compound & space group & functional & calculated density [g/cm³] & energy relative to competing phases [meV/atom] & N(E$_{F}$) [per eV per atom] \\
\hline
CoNi7Si8 & P-1 & PBEsol & 6.13 & 5 & 0.24 \\